Relaxed structures from a DFT study of these cases:
- F on N's site with added H near the interface of Al2O3 on GaN(0001)
- F on N's site near the interface of Al2O3 on GaN(0001)

They can include metastable forms and reference structures, such as a clean host or a free molecule. Learned potentials proposed many of the starting structures, and made any amorphous part.

A periodic cell (Al52FGa75H5N74O79, charge +3), relaxed in r2SCAN:
286
Lattice="11.4785 0 0 -0.4415 11.47 0 -0.3313 -0.3754 23.6772" pbc="T T T"
N 7.878 5.514 0.038
N 8.755 2.476 0.107
N 2.543 4.016 0.065
N 10.965 4.804 0.147
N 6.983 8.569 0.149
N 0.811 10.1 0.052
N 6.558 0.186 0.221
N 0.35 1.706 0.183
N 4.772 6.276 0.185
N 3.925 9.371 0.205
N 1.7 7.074 0.256
N 10.058 7.855 0.294
N 9.174 10.916 0.267
Ga 5.183 1.497 0.662
Ga 2.173 2.21 0.684
Ga 7.372 3.758 0.673
Ga 4.328 4.476 0.738
Ga 2.565 10.64 0.741
Ga 8.314 0.75 0.838
Ga 10.488 3.024 0.767
Ga 1.246 5.255 0.796
Ga 9.586 6.027 0.805
Ga 6.578 6.769 0.773
Ga 3.496 7.58 0.818
Ga 0.356 8.367 0.833
Ga 5.693 9.845 0.817
Ga 10.98 11.358 0.788
Ga 8.7 9.111 0.873
N 5.204 1.466 2.649
N 2.123 2.225 2.656
N 10.51 2.997 2.718
N 7.411 3.755 2.672
N 4.322 4.505 2.703
N 1.24 5.283 2.744
N 6.551 6.809 2.734
N 2.556 10.646 2.703
N 10.962 11.4 2.733
N 8.3 0.718 2.767
N 9.621 6.04 2.754
N 3.451 7.578 2.757
N 0.365 8.349 2.773
N 8.735 9.116 2.799
N 5.671 9.877 2.754
Ga 6.522 0.209 3.343
Ga 3.45 0.967 3.306
Ga 0.364 1.727 3.329
Ga 5.657 3.237 3.313
Ga 2.565 3.995 3.334
Ga 4.783 6.287 3.33
Ga 3.892 9.379 3.332
Ga 8.736 2.508 3.356
Ga 10.948 4.774 3.366
Ga 7.855 5.521 3.357
Ga 1.686 7.063 3.374
Ga 10.062 7.827 3.369
Ga 6.972 8.591 3.393
Ga 0.807 10.14 3.369
Ga 9.183 10.907 3.374
N 6.526 0.211 5.298
N 3.442 0.976 5.269
N 0.35 1.734 5.294
N 8.744 2.496 5.323
N 5.658 3.253 5.281
N 2.553 4.005 5.305
N 10.94 4.78 5.335
N 7.866 5.542 5.323
N 4.78 6.305 5.292
N 1.676 7.066 5.348
N 10.061 7.832 5.332
N 6.977 8.609 5.348
N 3.891 9.381 5.287
N 0.792 10.144 5.327
N 9.176 10.901 5.331
Ga 11.377 -0.04 5.919
Ga 8.287 0.709 5.935
Ga 5.203 1.48 5.913
Ga 2.111 2.221 5.927
Ga 7.413 3.764 5.939
Ga 4.33 4.521 5.894
Ga 1.226 5.264 5.926
Ga 6.542 6.815 5.93
Ga 3.471 7.595 5.876
Ga 0.336 8.358 5.912
Ga 5.651 9.903 5.923
Ga 2.578 10.665 5.886
Ga 10.507 2.995 5.95
Ga 9.621 6.056 5.965
Ga 8.75 9.114 5.959
N 4.318 4.537 7.85
N 2.582 10.672 7.833
N -0.107 -0.044 7.88
N 8.284 0.699 7.903
N 5.193 1.49 7.869
N 2.094 2.22 7.904
N 10.511 2.998 7.934
N 7.415 3.773 7.904
N 1.213 5.28 7.944
N 6.54 6.833 7.892
N 3.459 7.603 7.854
N 0.353 8.363 7.91
N 8.77 9.102 7.938
N 5.64 9.919 7.884
N 9.626 6.071 7.951
Ga 1.694 7.085 8.272
Ga 0.819 10.18 8.387
Ga 6.507 0.238 8.539
Ga 3.448 0.966 8.506
Ga 8.729 2.479 8.516
Ga 5.634 3.264 8.49
Ga 2.582 3.998 8.481
Ga 7.848 5.558 8.539
Ga 4.772 6.312 8.461
Ga 6.96 8.638 8.473
Ga 3.877 9.395 8.47
Ga 9.175 10.907 8.524
Ga 0.335 1.706 8.553
Ga 10.905 4.779 8.569
Ga 10.097 7.837 8.6
F 1.824 7.048 10.342
N 0.873 10.204 10.328
N 5.601 3.283 10.433
N 2.59 3.978 10.438
N 4.75 6.324 10.402
N 6.889 8.678 10.419
N 3.832 9.387 10.425
N 6.459 0.29 10.513
N 3.423 0.952 10.474
N 8.72 2.474 10.464
N 7.804 5.548 10.518
H 0.771 9.202 10.487
N 9.172 10.89 10.498
N 0.316 1.639 10.582
N 10.874 4.762 10.602
N 10.032 7.794 10.602
Ga 7.366 3.732 11.028
Ga 8.602 9.15 11.043
Ga 2.115 2.201 11.066
Ga 10.439 2.917 11.14
Ga 4.34 4.57 11.09
Ga 1.197 5.08 11.057
Ga 6.497 6.864 11.061
Ga 3.638 7.657 11.127
Ga 5.594 9.976 11.073
Ga 2.58 10.66 11.116
Ga -0.54 11.277 11.145
Ga 8.252 0.708 11.174
Ga 5.117 1.569 11.173
Ga 9.498 6.004 11.3
Ga 10.934 8.491 12.105
O 1.696 5.598 12.646
H 8.314 0.607 12.71
O 7.274 3.354 12.845
O 6.573 7.406 12.811
O -0.153 10.229 12.799
O 1.887 2.364 12.912
O 4.766 4.816 12.917
O 3.84 7.571 12.917
O 9.112 8.868 12.893
O 5.293 10.023 12.886
O 4.63 2.039 12.977
O 2.543 10.738 12.987
O 10.343 2.858 13.077
O 9.065 6.141 13.169
O 0.158 7.778 13.613
Al 8.1 7.627 13.7
Al 5.601 3.376 13.762
Al 5.291 8.399 13.834
Al 0.412 2.423 13.895
Al 8.644 2.903 13.919
Al 3.951 6.08 13.906
Al 0.953 6.253 14.038
Al 4.093 10.893 13.991
Al 1.156 10.989 14.17
O 0.153 0.714 14.325
Al 3.08 2.273 14.292
Al 10.573 9.046 14.587
O 8.629 1.33 14.808
O -0.247 5.317 14.918
O 2.486 6.13 14.93
O 6.967 8.611 14.851
O 5.473 0.545 14.998
O 4.156 3.55 15.014
Al 9.407 5.733 14.959
O 5.086 6.862 15.015
O 4.269 9.439 15.005
O 3.024 0.579 15.062
O 6.706 2.986 15.185
O 8.996 4.028 15.173
O 9.553 7.655 15.221
Al 10.137 0.519 15.288
O 1.463 2.771 15.297
O 9.412 10.263 15.297
O 0.644 9.723 15.37
Al 6.985 1.177 15.596
O 7.541 5.949 15.652
Al 7.903 9.62 15.991
Al 6.464 7.287 16.134
Al 7.472 4.23 16.289
O 7.137 11.062 16.517
Al 4.51 0.847 16.553
O 10.644 1.566 16.636
Al 2.484 6.543 16.621
Al 4.317 3.944 16.746
Al -0.094 5.268 16.691
Al 4.111 9.196 16.704
Al 0.864 2.228 16.871
O 0.756 6.778 16.925
O 2.653 8.263 16.86
O 9.737 5.842 17.01
Al 0.959 8.934 16.984
O 7.882 8.28 17.147
O 6.152 1.478 17.215
Al 9.514 7.609 17.203
O 3.768 2.343 17.303
O 5.92 4.508 17.353
O 5.311 8.024 17.357
O 0.275 3.774 17.529
O 3.195 5.182 17.474
O 10.691 8.925 17.462
O 4.015 10.779 17.499
O 8.561 3.779 17.733
Al 9.62 2.408 17.877
Al 7.137 0.361 18.059
O 1.582 1.423 18.251
O 8.621 1.101 18.532
O 1.546 9.81 18.504
Al 9.073 5.298 18.734
Al 3.339 2.307 19.057
O 9.67 7.209 19.054
Al 5.091 7.675 19.089
Al 5.9 4.635 19.199
Al 10.308 9.36 19.168
Al 1.588 -0.053 19.261
O 5.95 10.817 19.275
O -0.591 11.062 19.314
O 10.598 2.234 19.36
Al 2.952 5.317 19.433
O 4.667 6.007 19.42
O 3.77 8.818 19.445
O 8.714 10.145 19.373
Al 4.144 10.646 19.424
Al 0.337 3.525 19.454
O 2.172 3.669 19.461
O 10.719 4.976 19.468
O 1.685 6.634 19.469
O 3.444 0.572 19.635
Al 9.896 0.533 19.655
O 4.836 3.264 19.667
O 7.546 5.176 19.692
Al 1.968 8.436 19.697
Al -0.2 6.68 19.858
O 6.522 8.103 19.939
Al 7.149 9.688 19.874
O 0.126 8.495 20.096
O 1.615 -0.295 21.158
O 6.758 2.091 21.313
O 0.52 3.62 21.337
O 3.064 5.158 21.332
O 9.338 0.673 21.368
O 4.02 10.611 21.36
O 3.428 2.283 21.536
O 5.822 4.776 21.531
O 2.057 8.641 21.501
Al 5.27 2.944 21.569
O 8.98 3.873 21.58
O 10.795 6.328 21.585
O 7.268 9.77 21.638
Al 3.201 0.451 21.701
Al 7.614 5.141 21.662
O 8.036 6.926 21.72
O 4.853 7.643 21.745
O 10.048 9.287 21.733
Al 2.249 3.645 21.848
Al 0.498 9.592 21.802
Al 8.359 2.157 21.906
Al 6.652 8.081 21.894
Al 10.611 4.537 21.959
Al 4.505 5.902 22.009
Al 3.688 8.995 22.036
Al 9.636 7.546 22.147
Al 8.786 10.512 22.125
H -0.007 1.315 22.839
H 6.261 -0.223 22.878
H 1.368 6.727 22.912
N 5.282 2.877 23.638
N 3.112 0.523 23.655

A periodic cell (Al52FGa75H5N74O79, charge +1), relaxed in r2SCAN:
286
Lattice="11.4785 0 0 -0.4415 11.47 0 -0.3313 -0.3754 23.6772" pbc="T T T"
N 7.876 5.512 0.028
N 0.809 10.101 0.036
N 8.752 2.472 0.092
N 2.539 4.015 0.079
N 10.963 4.806 0.13
N 6.983 8.568 0.137
N 6.556 0.187 0.214
N 0.349 1.705 0.17
N 4.771 6.276 0.163
N 1.7 7.074 0.24
N 3.928 9.374 0.197
N 10.06 7.851 0.273
N 9.17 10.911 0.256
Ga 5.181 1.498 0.668
Ga 2.172 2.204 0.687
Ga 7.371 3.755 0.667
Ga 4.329 4.48 0.736
Ga 2.563 10.638 0.734
Ga 8.313 0.749 0.829
Ga 10.484 3.024 0.751
Ga 1.239 5.257 0.792
Ga 9.584 6.028 0.792
Ga 6.574 6.768 0.763
Ga 3.498 7.581 0.805
Ga 0.356 8.369 0.819
Ga 5.695 9.845 0.814
Ga 10.977 11.357 0.776
Ga 8.701 9.105 0.861
N 5.199 1.469 2.651
N 2.117 2.223 2.652
N 10.5 2.994 2.699
N 7.403 3.755 2.664
N 4.318 4.51 2.695
N 1.233 5.284 2.733
N 9.61 6.041 2.736
N 6.541 6.811 2.718
N 3.446 7.581 2.741
N 5.666 9.881 2.746
N 2.551 10.648 2.693
N 10.955 11.402 2.717
N 8.293 0.719 2.755
N 0.359 8.353 2.754
N 8.727 9.117 2.782
Ga 3.443 0.966 3.313
Ga 0.355 1.728 3.326
Ga 5.649 3.241 3.321
Ga 2.561 3.995 3.33
Ga 4.776 6.291 3.333
Ga 3.886 9.381 3.332
Ga 6.517 0.211 3.35
Ga 8.728 2.508 3.356
Ga 10.936 4.772 3.353
Ga 7.843 5.524 3.354
Ga 1.679 7.067 3.366
Ga 10.054 7.828 3.36
Ga 6.965 8.59 3.392
Ga 0.8 10.142 3.364
Ga 9.176 10.908 3.369
N 6.516 0.215 5.3
N 3.432 0.979 5.27
N 0.34 1.738 5.282
N 8.729 2.498 5.317
N 5.642 3.26 5.282
N 2.548 4.004 5.289
N 10.92 4.774 5.303
N 7.841 5.548 5.308
N 4.766 6.313 5.285
N 1.661 7.069 5.324
N 10.044 7.834 5.306
N 6.963 8.611 5.336
N 3.883 9.389 5.279
N 0.782 10.151 5.311
N 9.164 10.908 5.313
Ga 11.363 -0.036 5.92
Ga 5.193 1.486 5.926
Ga 2.099 2.226 5.934
Ga 7.4 3.772 5.947
Ga 4.316 4.535 5.911
Ga 1.206 5.257 5.902
Ga 3.456 7.602 5.878
Ga 0.315 8.363 5.906
Ga 5.645 9.904 5.94
Ga 2.567 10.666 5.897
Ga 8.279 0.709 5.951
Ga 10.494 2.996 5.954
Ga 9.602 6.056 5.952
Ga 6.524 6.824 5.953
Ga 8.738 9.119 5.961
N 3.426 7.62 7.834
N 2.57 10.68 7.837
N 11.356 -0.035 7.867
N 8.274 0.7 7.913
N 5.18 1.503 7.878
N 2.077 2.229 7.903
N 10.493 2.991 7.925
N 7.394 3.782 7.901
N 4.297 4.564 7.863
N 1.184 5.262 7.875
N 9.597 6.055 7.899
N 6.509 6.85 7.907
N 0.322 8.37 7.871
N 8.757 9.12 7.904
N 5.637 9.924 7.889
Ga 1.651 7.076 8.225
Ga 0.795 10.176 8.386
Ga 3.432 0.979 8.515
Ga 8.709 2.486 8.523
Ga 5.615 3.287 8.507
Ga 2.554 4.016 8.489
Ga 4.729 6.354 8.514
Ga 6.976 8.653 8.518
Ga 3.871 9.397 8.488
Ga 6.494 0.243 8.56
Ga 0.317 1.703 8.574
Ga 10.88 4.785 8.554
Ga 7.83 5.574 8.557
Ga 10.058 7.821 8.626
Ga 9.172 10.899 8.553
F 1.734 6.807 10.15
N 0.842 10.26 10.311
N 5.578 3.324 10.445
N 2.565 3.999 10.443
N 3.878 9.433 10.425
N 6.451 0.31 10.535
N 3.408 0.987 10.481
N 8.694 2.485 10.463
N 7.772 5.573 10.519
N 4.647 6.428 10.451
N 10.055 7.782 10.517
N 6.969 8.704 10.452
H 0.562 9.293 10.506
N 9.183 10.896 10.525
N 0.3 1.651 10.604
N 10.843 4.763 10.562
Ga 7.359 3.772 11.034
Ga 1.152 5.112 11.041
Ga 2.092 2.235 11.074
Ga 10.418 2.948 11.115
Ga 4.312 4.638 11.089
Ga 6.454 6.911 11.054
Ga 8.802 9.074 11.086
Ga 5.65 9.96 11.072
Ga 2.588 10.68 11.08
Ga 8.261 0.703 11.174
Ga 5.106 1.603 11.182
Ga -0.54 11.253 11.197
Ga 9.524 6.122 11.254
Ga 3.433 7.761 11.26
Ga 1.243 8.584 12.465
H 8.314 0.653 12.712
O 1.598 5.583 12.672
O 6.549 7.355 12.832
O 1.882 2.433 12.93
O 7.271 3.366 12.854
O 4.764 4.822 12.92
O 9.014 8.919 12.946
O 5.327 9.956 12.891
O -0.009 10.196 12.913
O 4.622 2.086 12.996
O 3.895 7.51 13.015
O 2.585 10.824 13.011
O 10.324 2.921 13.052
O 9.032 6.121 13.142
Al 8.082 7.612 13.67
Al 5.617 3.406 13.758
O 0.277 7.802 13.84
Al 0.389 2.531 13.889
Al 8.657 2.901 13.892
Al 5.311 8.332 13.86
Al 3.968 6.026 13.994
Al 4.162 10.818 13.955
Al 0.921 6.186 14.119
Al 10.419 9.048 14.131
Al 1.171 11.149 14.215
O 0.12 0.819 14.275
Al 3.095 2.359 14.28
O 8.633 1.334 14.795
O -0.313 5.237 14.908
Al 9.353 5.723 14.912
O 6.942 8.577 14.875
O 5.479 0.496 14.965
O 4.15 3.642 15.02
O 2.469 6.074 14.985
O 4.239 9.391 15.009
O 3.006 0.738 15.123
O 5.092 6.809 15.1
Al 10.138 0.486 15.249
O 6.671 2.969 15.205
O 8.98 4 15.182
O 9.526 7.63 15.156
O 9.453 10.229 15.212
O 1.404 2.86 15.329
O 0.811 9.999 15.461
Al 6.984 1.154 15.569
O 7.523 5.908 15.666
Al 7.955 9.591 15.94
Al 6.488 7.274 16.161
Al 7.482 4.195 16.309
Al 4.473 0.829 16.501
O 7.193 11.043 16.481
O 10.647 1.407 16.67
Al -0.206 5.084 16.672
Al 2.393 6.47 16.687
Al 4.049 9.133 16.7
Al 0.835 2.129 16.84
Al 4.349 3.955 16.761
O 2.543 8.219 16.906
O 9.687 5.821 17.011
Al 1.009 9.231 16.981
O 0.733 6.423 17.111
Al 9.6 7.607 17.098
O 7.946 8.274 17.135
O 6.138 1.416 17.186
O 3.793 2.35 17.294
O 5.947 4.486 17.393
O 5.309 8.027 17.373
O 10.792 8.898 17.447
O 0.036 3.578 17.546
O 3.254 5.176 17.524
O 3.968 10.75 17.462
O 8.576 3.739 17.754
Al 9.703 2.4 17.886
Al 7.168 0.335 18.019
O 1.594 1.407 18.246
O 8.63 1.097 18.525
O 1.61 9.885 18.567
Al 9.073 5.296 18.714
Al 3.326 2.311 19.021
O 9.724 7.245 19.032
Al 5.093 7.669 19.095
Al 10.296 9.282 19.15
Al 5.907 4.631 19.221
O 5.945 10.8 19.232
Al 1.567 -0.027 19.309
O -0.595 11.01 19.324
O 10.6 2.168 19.437
O 2.135 3.662 19.417
Al 2.965 5.295 19.435
O 3.782 8.816 19.446
O 8.711 10.118 19.358
Al 4.126 10.652 19.379
Al 0.31 3.481 19.474
O 10.713 4.954 19.477
O 4.683 6.008 19.471
O 1.735 6.636 19.528
Al 9.881 0.482 19.644
O 3.456 0.599 19.651
O 4.808 3.278 19.678
O 7.558 5.182 19.696
Al 1.985 8.438 19.693
Al -0.155 6.665 19.805
O 6.533 8.088 19.937
Al 7.14 9.68 19.852
O 0.157 8.495 20.093
O 1.608 -0.263 21.18
O 6.75 2.094 21.308
O 0.527 3.608 21.349
O 3.073 5.122 21.334
O 4.029 10.62 21.348
O 9.314 0.646 21.361
O 5.833 4.769 21.526
O 2.07 8.669 21.5
O 3.425 2.288 21.562
Al 5.259 2.943 21.568
O 8.982 3.865 21.576
O 10.815 6.327 21.558
O 7.257 9.766 21.622
Al 3.215 0.459 21.696
Al 7.623 5.137 21.656
O 8.045 6.922 21.715
O 4.856 7.647 21.742
O 10.046 9.278 21.718
Al 0.499 9.595 21.78
Al 8.357 2.146 21.887
Al 2.247 3.635 21.873
Al 10.614 4.543 21.937
Al 6.657 8.076 21.883
Al 4.509 5.9 21.98
Al 3.7 9.008 22.027
Al 9.652 7.536 22.122
Al 8.778 10.495 22.115
H 0.001 1.313 22.826
H 6.253 -0.22 22.87
H 1.364 6.724 22.897
N 5.281 2.876 23.637
N 3.116 0.522 23.655

A periodic cell (Al52FGa75H5N74O79, charge +1), relaxed in r2SCAN:
286
Lattice="11.4785 0 0 -0.4415 11.47 0 -0.3313 -0.3754 23.6772" pbc="T T T"
N 7.854 5.491 0.035
N 0.791 10.082 0.041
N 8.732 2.451 0.11
N 2.523 4 0.069
N 10.948 4.778 0.119
N 6.534 0.165 0.232
N 0.331 1.679 0.182
N 4.746 6.26 0.169
N 6.958 8.55 0.153
N 3.901 9.358 0.189
N 1.679 7.056 0.252
N 10.039 7.83 0.297
N 9.15 10.886 0.286
Ga 5.155 1.477 0.666
Ga 2.153 2.187 0.686
Ga 7.349 3.732 0.67
Ga 4.31 4.46 0.739
Ga 2.542 10.62 0.741
Ga 8.293 0.725 0.85
Ga 10.47 2.998 0.757
Ga 1.22 5.234 0.79
Ga 9.568 5.998 0.793
Ga 6.552 6.745 0.77
Ga 3.477 7.566 0.815
Ga 0.338 8.35 0.831
Ga 5.664 9.821 0.827
Ga 10.962 11.33 0.795
Ga 8.677 9.081 0.885
N 5.18 1.432 2.661
N 2.106 2.185 2.658
N 10.494 2.955 2.709
N 7.39 3.721 2.673
N 4.307 4.48 2.703
N 1.221 5.25 2.737
N 9.6 6.008 2.744
N 6.526 6.78 2.733
N 2.536 10.61 2.708
N 10.947 11.362 2.739
N 8.281 0.68 2.778
N 3.432 7.552 2.756
N 0.348 8.32 2.769
N 8.715 9.083 2.809
N 5.643 9.844 2.766
Ga 3.428 0.924 3.332
Ga 0.348 1.685 3.345
Ga 5.636 3.204 3.324
Ga 2.55 3.956 3.329
Ga 4.759 6.261 3.346
Ga 6.501 0.175 3.363
Ga 8.718 2.473 3.36
Ga 10.924 4.734 3.356
Ga 7.832 5.489 3.356
Ga 1.667 7.032 3.378
Ga 10.048 7.793 3.378
Ga 6.951 8.558 3.406
Ga 3.864 9.347 3.366
Ga 0.791 10.103 3.393
Ga 9.173 10.874 3.396
N 6.51 0.166 5.318
N 3.421 0.914 5.297
N 0.34 1.674 5.308
N 8.725 2.451 5.32
N 5.638 3.21 5.291
N 2.549 3.948 5.286
N 10.91 4.724 5.308
N 7.839 5.505 5.315
N 4.755 6.275 5.308
N 1.655 7.019 5.339
N 10.051 7.793 5.334
N 3.861 9.339 5.327
N 0.779 10.09 5.343
N 9.178 10.863 5.35
N 6.962 8.573 5.356
Ga 5.18 1.434 5.939
Ga 7.4 3.724 5.946
Ga 4.311 4.484 5.91
Ga 1.206 5.201 5.894
Ga 3.431 7.549 5.926
Ga 8.28 0.664 5.955
Ga 2.099 2.175 5.953
Ga 10.494 2.938 5.955
Ga 9.601 6.012 5.954
Ga 6.524 6.781 5.952
Ga 0.328 8.309 5.956
Ga 8.74 9.076 5.979
Ga 5.63 9.856 5.957
Ga 2.539 10.612 5.968
Ga 10.942 11.369 5.986
N 1.185 5.158 7.837
N -0.077 -0.123 7.949
N 8.284 0.648 7.913
N 5.167 1.442 7.892
N 2.091 2.17 7.921
N 10.499 2.917 7.92
N 7.408 3.731 7.903
N 4.308 4.507 7.864
N 9.601 6.019 7.917
N 6.529 6.803 7.907
N 3.406 7.549 7.907
N 0.342 8.286 7.934
N 8.767 9.069 7.942
N 5.625 9.865 7.912
N 2.526 10.608 7.927
Ga 1.638 6.947 8.35
Ga 6.503 0.197 8.548
Ga 8.723 2.432 8.531
Ga 5.627 3.226 8.497
Ga 2.567 3.95 8.493
Ga 10.879 4.712 8.527
Ga 4.759 6.289 8.492
Ga 6.974 8.606 8.521
Ga 3.856 9.351 8.531
Ga 3.42 0.914 8.572
Ga 0.339 1.65 8.606
Ga 7.838 5.519 8.556
Ga 10.072 7.775 8.61
Ga 0.788 10.058 8.611
Ga 9.188 10.866 8.579
H 1.437 6.48 9.957
N 5.62 3.273 10.427
N 4.765 6.342 10.432
N 6.488 0.285 10.5
N 3.397 0.934 10.533
N 8.726 2.45 10.47
N 2.601 3.98 10.469
N 10.829 4.718 10.511
N 7.824 5.537 10.528
N 6.985 8.668 10.461
N 3.88 9.435 10.476
N 9.214 10.887 10.532
N 0.338 1.647 10.612
N 10.109 7.759 10.588
N 0.802 10.041 10.584
Ga 1.159 5.112 10.935
Ga 7.387 3.719 11.046
Ga 10.45 2.914 11.141
Ga 4.366 4.564 11.079
Ga 6.548 6.864 11.106
Ga 8.753 9.123 11.124
Ga 5.673 9.977 11.074
Ga 8.278 0.682 11.183
Ga 5.135 1.544 11.172
Ga 2.119 2.213 11.182
Ga 3.75 7.729 11.215
Ga 2.539 10.637 11.222
Ga -0.082 -0.155 11.299
Ga 9.544 6.013 11.303
Ga 0.176 8.476 11.506
F 1.894 7.522 11.601
H 8.317 0.611 12.715
O 1.051 5.094 12.766
O 4.744 1.984 12.942
O 7.316 3.364 12.867
O 4.808 4.806 12.905
O 6.654 7.389 12.867
O 9.082 8.991 12.949
O 5.38 10.029 12.889
O 1.842 2.509 13
O 4.053 7.56 12.977
O 10.395 3.022 13.071
O -0.22 10.668 13.079
O 2.575 10.815 13.102
O 9.082 6.13 13.16
O 0.115 7.886 13.298
Al 5.614 3.325 13.749
Al 8.199 7.673 13.711
Al 0.515 3.627 13.78
Al 8.727 2.919 13.892
Al 4.111 6.082 13.949
Al 0.856 6.406 13.937
Al 5.399 8.43 13.868
Al 4.186 10.905 13.955
Al 10.55 9.227 14.176
Al 1.149 11.136 14.339
Al 2.881 2.412 14.466
O 2.471 6.211 14.701
O 8.655 1.343 14.75
O -0.242 5.231 14.829
O 6.994 8.63 14.89
O 5.537 0.518 15.003
O 4.137 3.625 14.982
Al 9.375 5.736 14.956
O 4.327 9.454 15.002
O 5.116 6.837 15.149
O 9.611 7.649 15.136
O 0.424 0.8 15.156
O 3.054 0.755 15.193
O 6.665 2.998 15.222
O 8.982 4.029 15.187
O 1.4 3.153 15.312
O 0.702 9.633 15.266
O 9.442 10.287 15.261
Al 10.156 0.549 15.382
Al 7.03 1.195 15.599
O 7.566 5.963 15.702
Al 7.966 9.662 15.986
Al 6.527 7.328 16.189
Al 7.461 4.237 16.296
Al 2.497 6.544 16.45
Al 4.502 0.872 16.502
Al 0.665 2.033 16.622
Al -0.07 5.151 16.641
O 7.237 11.113 16.57
Al 4.336 3.985 16.719
Al 4.117 9.203 16.691
O 10.349 1.55 16.811
O 0.783 6.668 16.76
O 2.658 8.248 16.826
Al 0.973 8.985 16.89
O 9.793 5.836 16.959
Al 9.598 7.612 17.069
O 7.963 8.296 17.13
O 6.153 1.474 17.21
O 3.81 2.39 17.273
O 5.916 4.535 17.369
O 3.2 5.232 17.388
O 5.356 8.095 17.388
O 10.746 8.904 17.447
O 0.135 3.646 17.5
O 3.992 10.794 17.476
O 8.51 3.843 17.771
Al 9.52 2.46 18.034
Al 7.123 0.382 18.091
O 1.523 1.402 18.102
O 1.54 9.824 18.462
Al 9.067 5.361 18.712
O 8.494 1.182 18.754
Al 3.306 2.325 18.97
O 9.677 7.2 19.009
Al 5.067 7.688 19.09
Al 10.285 9.346 19.119
Al 1.546 -0.026 19.177
Al 5.886 4.641 19.202
O 5.909 10.802 19.268
O -0.624 11.053 19.291
Al 0.326 3.486 19.371
O 2.155 3.683 19.37
Al 2.914 5.337 19.37
O 4.635 6.015 19.406
O 1.644 6.649 19.425
O 3.739 8.824 19.437
O 8.69 10.136 19.373
Al 4.095 10.663 19.382
O 10.563 2.224 19.47
O 10.708 4.963 19.459
O 3.388 0.604 19.599
Al 9.87 0.521 19.687
O 4.817 3.262 19.667
O 7.531 5.207 19.707
Al 1.932 8.452 19.657
Al -0.216 6.675 19.84
Al 7.119 9.69 19.873
O 6.502 8.098 19.951
O 0.096 8.508 20.087
O 1.578 -0.292 21.129
O 6.73 2.077 21.337
O 0.532 3.62 21.304
O 3.03 5.157 21.301
O 3.972 10.624 21.333
O 9.332 0.641 21.415
O 3.403 2.285 21.549
Al 5.238 2.932 21.55
O 5.795 4.771 21.525
O 2.03 8.637 21.476
O 8.955 3.854 21.578
Al 7.595 5.131 21.649
O 10.776 6.319 21.571
O 7.239 9.764 21.644
Al 3.154 0.457 21.677
O 8.017 6.919 21.731
O 4.824 7.64 21.74
O 10.022 9.267 21.751
Al 0.471 9.59 21.773
Al 8.34 2.134 21.902
Al 2.232 3.646 21.851
Al 10.603 4.513 21.911
Al 6.629 8.071 21.892
Al 4.471 5.896 21.986
Al 3.657 9 22.011
Al 8.762 10.484 22.144
Al 9.62 7.53 22.15
H -0.024 1.279 22.838
H 6.24 -0.243 22.888
H 1.347 6.71 22.908
N 3.087 0.504 23.648
N 5.258 2.857 23.644
